{"formula": "tetragonal Na4InBr5", "sg": "I4/m", "xc": "HSE06", "calculated band-gap energy [eV]": 3.4}